Simulation summary

compound	space group	system	functional	remark	result
ordered In<sub>0.25</sub>Al<sub>0.75</sub>P	P-43m, #215	interstitial silicon (Si<sub>i</sub>), ordered alloy, elemental reference states for all atomic chemical potentials	rev-vdW-DF2 with HSE06 band edges	a lower state may be missing; not checked against measurements	midgap formation energy 3.57 eV; favored charge state for the Fermi level at the gap center 2 e
amorphous In-Ga-Zn oxide (In:Ga:Zn = 1:3:2)	-	O atom (bonded to 2 Ga and 1 Zn; 3.53 Å from the defect) at interstitial H (charge -1; as H on metal; nearest metals Ga at 1.6 Å, Zn at 2.3 Å, Zn at 2.4 Å, Ga at 2.7 Å and Zn at 3.1 Å)	HSE06 on r2SCAN geometries	such values missed their lab check; a learned potential made the glass; usually not the lowest form at this charge	oxygen-17 quadrupolar coupling C_Q 5.80 MHz
P substituting for In near the pseudomorphic In<sub>0.5</sub>Ga<sub>0.5</sub>As/InP(001) interface	-	distance from interface 1 into InP = 3.8 Å, 4 bonds to P	DFT-HSE06	one site in one model; one charge is only metastable; this method missed its lab check	defect transition level (0/-1) above E<sub>V</sub> of InP 1.73 eV; depth of the (0/-1) level below the InP conduction band minimum -0.41 eV
Mo(110) with half a monolayer of O adsorbed at three-fold hollows in a (2×1) pattern	-	C atom (in C3H8N; bonded to 3 H and C) of reacted Hf(NEtMe)4 (split into C9H24HfN3 (on Mo and O) and C3H8N (on Mo)), θ = 0.55 nm⁻²	r2SCAN ΔSCF on r2SCAN+rVV10 geometries	its lab check passed, but had no case like this; other products may be lower	C 1s core-level binding energy relative to E<sub>F</sub> (calibrated against one experimental peak) 284.71 eV
otherwise clean AlN(11-20)	-	reaction NH3(g) + Cl* → NH2* + HCl(g) (exchange with a surface group; the molecule's H atom bonds to the surface group's Cl atom, and the rest of the molecule stays on the surface) at a surface Al atom, next to one H-capped N atom, supercell area 1.07 nm²	HSE06-D3(BJ)//r2SCAN+rVV10	not checked against measurements; a lower path may exist; no saddle was found	intrinsic activation energy (adsorbed state to transition state) 2.86 eV
W diffusion along the Σ7 (21-30)[0001] symmetric tilt grain boundary in hcp Ru	-	-	DFT-PBEsol	the same calculation in r2SCAN missed its lab check; may depend on the cell's width	tungsten interstitial or interstitialcy migration barrier in the [4-510] direction 4.17 eV
amorphous 1:4:1 indium-gallium-zinc oxide	-	Ga atom (neighbours O at 1.92, 1.96, 1.98 and 2.01 Å; nearest metal Ga at 2.91 Å; 2.07 Å from the defect) with the most spin in its sphere at an O vacancy holding one H (charge 0; as H on metal; the missing O was bonded to 2 Ga; nearest metals Ga at 1.7 Å, Ga at 2.1 Å, Ga at 2.7 Å, Zn at 2.8 Å and Zn at 3.1 Å)	LAK on r2SCAN geometries	a learned potential made the glass; it may ionize in a larger cell; this form is never the stable one in HSE06	local s spin magnetization inside the PAW sphere 0.079 electrons; α minus β p-electron population in the atom's PAW sphere 0.076 electrons; d-projected spin population within the atomic PAW sphere 0.012 electrons
amorphous Ga-Zn oxide (Ga:Zn = 2:1)	-	O atom (neighbours Ga at 1.81 Å (which has 4 O), Ga at 1.91 Å (5 O), Zn at 1.93 Å (4 O); 3.1 Å from the defect) at interstitial H (charge -1; as H on metal; nearest metals Ga at 1.6 Å, Zn at 1.8 Å, Zn at 3.0 Å, Ga at 3.4 Å and Ga at 3.4 Å)	LAK on r2SCAN geometries	such values missed their lab check; a learned potential made the glass; usually not the lowest form at this charge	oxygen-17 quadrupolar coupling C_Q 5.24 MHz; asymmetry parameter of the nuclear quadrupole interaction 0.54
4H-SiC	-	aluminum at the silicon position complexed with a carbon-on-silicon antisite (AlSi–CSi), 4H polytype, charge 0, spin 1/2, on the quasi-cubic site of Si and the quasi-cubic site of Si, about C1 symmetry, nucleus: C with 4 C at 1.59 to 1.68 Å, part of the defect, 1.59 Å from the atom with the most spin	r2SCAN on HSE06 geometries	in a test radical the isotropic part was over 25% off the all-electron value	A<sub>iso</sub>(¹³C) -14.5 MHz; b(¹³C) (where A∥ = a + 2b) 1.07 MHz
elementary step CH<sub>2</sub>CHO* + O* → CH<sub>2</sub>CO* + OH* on Pt(111)	-	-	optB88-vdW//rev-vdW-DF2	the same calculation in rev-vdW-DF2 missed its lab check	E<sub>TS</sub> − E<sub>IS</sub>, with the reactants adsorbed separately as the initial state 1.19 eV
indium gallium oxide (amorphous, 1 In per 2 Ga)	-	O atom (bonded to 4 In; 3.28 Å from the defect) at an O vacancy (charge 0; the missing O was bonded to 2 In and 2 Ga; nearest metals Ga at 1.5 Å, In at 1.8 Å, In at 2.2 Å, Ga at 2.5 Å and Ga at 3.7 Å)	LAK on r2SCAN geometries	such values missed their lab check; a learned potential made the glass	oxygen-17 quadrupolar coupling C_Q -2.91 MHz
Si(100)-(2×1):F with one F per dimer atom	-	etch step F2(g) → F (on a further Si) + F (on the site's neighbour Si), with the surface's P-Si and Si-Si parted (the first reaction of F2 near the Si-Si back bond of (*Si)2(*SiF)SiF; doped with P; P in place of a subsurface Si, two bonds from the site), A<sub>cell</sub> = 1.18 nm²	r2SCAN+rVV10	a state is metallic, and so sensitive to the k-mesh; its k-points omit Γ, so the gap may be too wide	computed band gap of the thin slab before the reaction step, including surface states 0.00 eV
the reaction HI* → H* + I* on Ir(111) precovered with 1.9 (Cp) per nm²	-	1.61 nm² cell	optB88-vdW//rev-vdW-DF2	the same calculation in rev-vdW-DF2 missed its lab check on clean surfaces' barriers; the layer has a lower arrangement that the search missed; counts from the reactant's rearranged layer; the top may be too high, as its layer is in a higher form than the reactant's; any barrier to entering the layer is left out; the saddle is mainly another motion than the bond's breaking	apparent activation energy relative to the gas-phase reactant -0.29 eV
Cl substituting for Al at the Σ5 (310)[001] symmetric tilt grain boundary in θ-CuAl2	-	with 1.1 solute atoms per square nanometre	RPBE	not checked against measurements; may include another fault beside the boundary	lowest segregation energy relative to the same kind of site in bulk CuAl<sub>2</sub> (negative if bound) -1.19 eV
bare monoclinic ZrO2(-111)	-	ligand transfer O* + CF4 → O-CF3* + F*, which hands F to a top Zr atom (originally bonded to 6 O), 1.33 nm² cell	r2SCAN+rVV10	-	Bader atomic charge of the reacting zirconium atom in the transition-state structure 2.72 e; Bader atomic charge of the reacting oxygen atom in the transition-state structure -1.13 e; Bader atomic charge of the reacting carbon atom in the transition-state structure 2.38 e; Bader atomic charge of the reacting fluorine atom in the transition-state structure -0.63 e
SiH<sub>3</sub>SiH<sub>2</sub> adsorbate on tetragonal MoSi<sub>2</sub>(112) (Si termination) precovered with (CH<sub>3</sub>)<sub>3</sub>CN at 2.4 nm⁻²	-	slab cell with a surface area of 1.65 nm²	rev-vdW-DF2	-	shortest adsorbate-surface Si-Si bond length 2.44 Å; r<sub>max</sub>(Si–H), adsorbate-internal bonds 1.51 Å; adsorbate Si–Si bond length 2.37 Å
clean (001) face of HfO<sub>2</sub> in the monoclinic phase	-	W atom (bonded to 6 F, and to O of the surface) of intact adsorbed WF6, θ = 0.95 nm⁻²	HSE06 ΔSCF on r2SCAN+rVV10 geometries	not checked against measurements; the surface is metastable, as it has a lower form; at best metastable, as a reacted form is lower; a bond of the surface opens; less sure, as electrons probably drifted into a level that the hole pulls down; less sure for a transition metal in a compound	W 4f7/2 BE shift from W with 6 bonded F neighbors in WF<sub>6</sub> vapor -2.59 eV
β-Ga2O3 (C2/m) with S on 1.11% of the O sites (6.3×10²⁰ cm⁻³)	-	periodic array of neutral dopants, site beside 3 Ga (1 of them tetrahedral), at the undoped r2SCAN lattice, no spin-orbit coupling	DFT-r2SCAN	not checked against measurements	computed ⟨E⟩ − E<sub>v</sub> of the impurity band in the bandgap 0.33 eV; computed E<sub>bottom</sub>(in-gap impurity band) − E<sub>V</sub> 0.20 eV; computed upper edge of the in-gap impurity band relative to the VBM 0.46 eV; occupancy of the in-gap impurity band 100 %; fraction of the in-gap impurity band localized on S 30 %; total projected weight of the in-gap impurity states on S's neighbors 6 %
GeSe in the amorphous state	-	reaction Ge-Ge + NH3 → Ge-NH2 + H-Ge of one molecule with one Ge-Ge bond, lowest identified by screening such bonds	rev-vdW-DF2 on r2SCAN+rVV10 geometries	barely checked against measurements; a learned potential made the glass; probably about 0.2 eV too low, to judge by coupled cluster on molecules	barrier height ΔE‡ relative to the infinitely separated molecule and glass 1.17 eV
zinc-blende InP	F-43m, #216	oxygen at the phosphorus position complexed with silicon at the indium position (OP–SiIn), charge +1, spin 1/2, about Cs symmetry, nucleus: P with 4 In at 2.54 to 2.57 Å, 2.54 Å from the atom with the most spin, mean of 2 alike	DFT-HSE06	this charge is never the stable one; the isotropic part lacks core polarization	A<sub>iso</sub>(³¹P) 71.1 MHz; dipolar ³¹P hyperfine coupling T (A∥ = A<sub>iso</sub> + 2T) 15.7 MHz
fluorine substituting for oxygen in amorphous indium gallium zinc oxide (In:Ga:Zn = 10:1:1)	-	E<sub>F</sub> − E<sub>CBM</sub> = 0, vs. ½F<sub>2</sub> and ½O<sub>2</sub>	HSE06 (relaxed in HSE06)	a learned potential made the glass; not checked against measurements; some sites trap no further electrons	standard deviation of the formation energy over sites, charge state +1 0.28 eV
β-Si3N4(0001) with 6.0 NH2 and 6.0 NH per nm²	-	band of the antisymmetric N-H stretch of weakly hydrogen-bonded NH2 bonded to Si (3 modes per cell) at the reacting site before the step N-H* + RuCp2 → N-Ru(C5H5)* + CpH, 1.5 nm² cell	DFT-PBEsol	not checked against measurements; rough, from few k-points	I<sub>IR</sub> per cell (in-plane, x + y) 110 km/mol
VN	P-6m2	Cd migration by the vacancy mechanism, on N's site, paired with a vacancy of N	optB86b-vdW on r2SCAN geometries	not checked against measurements; a structure wasn't relaxed in its final electronic state; an upper bound; activation energies built on it missed their lab check	migration barrier within the (001) plane 3.40 eV; E<sub>m</sub> (3D), upper bound 3.93 eV; highest transition-state energy among the impurity hops, referenced to the ground-state impurity–vacancy complex 1.68 eV
Sr/Ge co-doped zinc-blende GaN (12.5% Sr and 12.5% Ge, as fractions of cation sites)	-	σ = 0, single SQS configuration, Ga<sub>36</sub>Sr<sub>6</sub>Ge<sub>6</sub>N<sub>48</sub>	r2SCAN+rVV10	-	effective CN of N 3.5; mean bond distance of N to its bonded neighbours 1.948 Å
bare Si0.5Ge0.5(100), with buckled dimers (p(2×2))	-	surface Ge atom (bonded to 3 Si, and to In of the adsorbate; 0.3 Å below the adsorbate-free surface's top heavy atom) beside reacted InMe3 (split into CH3In (on Ge and Si), CH3 (on Ge) and CH3 (on Si)), coverage 0.82 per nm²	r2SCAN+rVV10	one random arrangement of the alloy; other products may be lower	minimum Ge–Si bond length 2.43 Å; maximum bond distance r<sub>max</sub>(Ge–Si) 2.46 Å; Ge–In bond length to the adsorbate 2.70 Å
amorphous SiO2 with 4.1 F per nm²	-	ligand transfer F* + Al(C2H5)3 → C2H5* + AlF(C2H5)2, which hands C2H5 to a top Si atom (originally bonded to 3 O and 1 F), 1.45 nm² cell	r2SCAN+rVV10	this method missed its lab check on barriers; a higher saddle may lie on the way; a more strongly bound state lies off this path; one patch of a glass that a learned potential made; the surface is metastable, as it has a lower form	effective activation energy E<sub>a</sub>,eff (largest uphill climb from any state to a later one, desorption included) 0.88 eV
bixbyite In<sub>2</sub>O<sub>3</sub>	-	gold at the indium position (AuIn), In site, CN = 6 (O), d<sub>avg</sub> = 2.19 Å, M = 1 μB (q = +1), 0 μB (q = 0), metastable at q = +1	HISS + one-dimensional multiphonon theory with HSE06 coupling	one charge is never the lowest (negative U); the host also self-traps holes; depends on where the coupling is taken; such values missed their lab check badly, and real capture can be far faster	hole-capture cross section of the 0 charge state at 300 K, direct multiphonon process 3.5e-16 cm²
adsorbed SiH<sub>3</sub>N(CH<sub>3</sub>)<sub>2</sub> on Me-amd-precovered (1.9 nm⁻²) Ni/Si-terminated NiSi(111)	-	1.54 nm² cell, Me-amd: N,N'-dimethylacetamidinate	rev-vdW-DF2	the search may have missed a lower arrangement of the layer; a rough estimate, and no saddle	E<sub>barrier</sub> for adlayer penetration, from the gas phase 0.12 eV
ordered Ga<sub>0.75</sub>Al<sub>0.25</sub>P	P-43m, #215	chromium at the gallium position (CrGa), alloy with an ordered atomic arrangement	DFT-r2SCAN	-	no. of unpaired electrons for defect charge +1 2; no. of unpaired electrons for defect charge 0 3; no. of unpaired electrons for defect charge -1 4; no. of unpaired electrons for defect charge -2 5; local magnetic moment on the Cr atom in charge state +1, within its PAW sphere 2.29 μB; local magnetic moment on the Cr atom in charge state 0, within its PAW sphere 2.73 μB
normal Si–N bond close to the interface of nitrided SiO<sub>2</sub> on Si(001)	-	1.5 Å into the amorphous SiO2 from interface 1, total charge 0, reaction: Si-N + NH3 → Si-NH2 + H-N	r2SCAN + harmonic transition-state theory	one path at one site in one model; the bonds that change differ from those named; only H's modes are counted, with one too many at the saddle; no tunnelling; not checked against measurements	hydrogen/deuterium rate ratio of the forward reaction at 125 °C 1.1; hydrogen/deuterium rate ratio of the forward reaction at 400 °C 1.0; ratio of reverse rate constants for H and D, k<sub>r</sub>(H)/k<sub>r</sub>(D), at 125 °C 0.6; ratio of reverse rate constants for H and D, k<sub>r</sub>(H)/k<sub>r</sub>(D), at 400 °C 0.7
amorphous Ga2O3	-	O atom (neighbours Ga at 1.76 Å (which has 4 O), Ga at 1.90 Å (4 O), Ga at 2.05 Å (6 O); 3.6 Å from the defect) at an O vacancy with one H 2.3 Å away (charge -1; as H on metal; the missing O was bonded to 3 Ga; the metals nearest to the vacant site are Ga at 1.0 Å, Ga at 1.7 Å, Ga at 3.0 Å, Ga at 3.5 Å and Ga at 3.6 Å)	DFT-r2SCAN	such values missed their lab check; a learned potential made the glass; metals trap two of the electrons; includes a lasting rearrangement of the glass	oxygen-17 quadrupolar coupling C_Q 5.69 MHz; asymmetry parameter of the nuclear quadrupole interaction 0.64
gas-phase dissociative ionization e⁻ + NbF5(PMe3) → NbF5⁺ + PMe3 + 2 e⁻	-	-	PBE0-D3(BJ)//ωB97X-D3(BJ)	not checked against measurements	reaction threshold energy from thermochemistry at 0 K 14.32 eV